Simulation summary

At the r²SCAN+D4 level, TaSe2 (tantalum(IV) selenide) [C2/m] shows a total magnetic moment per atom of 0.0 μB/atom. According to HSEsol, Au1 In1 Se2 [I-42m] has a total magnetic moment per atom of 0.0 μB/atom. At the HSE level, Mg38GeO40 [P1] shows a total magnetic moment per atom of 0.0 μB/atom. At the r²SCAN level, As4 Mn5 [Cmc2_1] shows a total magnetic moment per atom of 0.4 μB/atom. At the r²SCAN level, C9 F6 Hf1 Na1 Sc8 W3 [Cm] shows a total magnetic moment per atom of 0.0 μB/atom. At the r²SCAN level, B1 C14 N1 Si16 [I-42m] shows a total magnetic moment per atom of 0.0 μB/atom. According to HSE, Ca7 Ge12 O32 Sn1 [Cm] has a total magnetic moment per atom of 0.0 μB/atom. According to HSE06+D3, cinnabar-type mercury(II) selenide has a total magnetic moment per atom of 0.0 μB/atom. According to GGA-PBEsol, anti-CdI2-type dititanium monoxide [P-3m1] has a total magnetic moment per atom of 0.0 μB/atom. At the r²SCAN+rVV10 level, Ca1 O3 Sr2 [P-3m1] shows a total magnetic moment per atom of 0.0 μB/atom. At the SCAN level, Al3 O6 V1 [R3] (remark: the magnetic order is undecided) shows a total magnetic moment per atom of 0.2 μB/atom. According to r²SCAN, Ir4Si5 [P21/m] has a total magnetic moment per atom of 0.0 μB/atom.